Calculated properties

When tetragonal cadmium tin sulfide Cd4SnS5 [I4/mmm] is calculated with GGA-PBEsol, the ΔHf is -0.53 eV per atom.

When the rhombohedral ordered AlP0.4As0.2Sb0.4 (11-20) surface [R3m] (6.1 Å thick film) is calculated with GAM (remark: doubtful: it includes the strain energy of another functional's geometry), the surface energy is 0.54 J m⁻².

We ran PBEsol+SOC on CoNiSnSb [Pmma] and found that its DOS within ~0.4 eV of EF is 0.689 states/eV per atom.

We ran r²SCAN on the tetragonal hafnium titanium nitride HfTi4N4 (0 0 1) surface [I4/m] (6.3 Å thick film) and found that its electron work function is 2.58 eV.

When monoclinic AgAsO3 [C2/m] is calculated with PBEsol+D3(BJ) (remark: doubtful: it includes the strain energy of another functional's geometry), the ΔHf is -0.95 eV per atom.

When Fe substituting for Sn in Au5Sn [R32] (1 in 4) is calculated with LDA (remark: doubtful), the DOS within ~0.4 eV of EF is 0.431 states/eV per atom and the total magnetization of the cell is 3.387 μB.

When the (101) surface of Ti6CSb2 [Fm-3m] (4.8 Å film) is calculated with HSE06 (remark: doubtful), the computed smallest valence-to-conduction band gap at the same k-point is 0.229 eV.

We ran HSE06 on orthorhombic intermetallic MgScPt [Pnma] and found that its computed bandgap is 0.00 eV.